## Al3V(101) slab (#139), outer planes as cut: Al/Al/V/Al at depths of 0.0/0.9/1.7/2.6 Å, axes: 3.8 × 3.8 × 8.3 Å
r2SCAN+rVV10//rev-vdW-DF2 results
remark: not checked against measurements
work function φ: 3.90 eV

## aqueous Ga-P scission with H3PO4 as the etching species (GaCl2(H2O)-PH2 cluster for GaP), 3 added explicit waters, c(etchant) = 1 mol/L, via initial addition of the new group to the metal
B3LYP-D4/C-PCM results
remark: this method missed its lab check; the metal has fewer neighbors than in many solids, so may react far more easily than its film; the metal may hold too few waters; ωB97M-V's barriers on metals are below measured ones
free energy difference at 25 °C between the two points that fix the ωB97M-V barrier (upper minus lower): 37.3 kJ/mol

## SiClF2 adsorbed on Si-terminated Mo5Si3(110)
rev-vdW-DF2 results
remark: this method missed its lab check
formation energy (gas-phase reference states: HF, SiH4, HCl, H2): -4.30 eV

## (11-20)-plane 180° domain wall of wz-ZnO, armchair-type inversion domain boundary, (0001) biaxial strain -1%
LDA on r2SCAN+rVV10 geometries results
remark: not checked against measurements
domain wall energy density: 232.6 mJ/m²
Ea for one-step motion of the whole domain wall, per unit area: 167.8 mJ/m²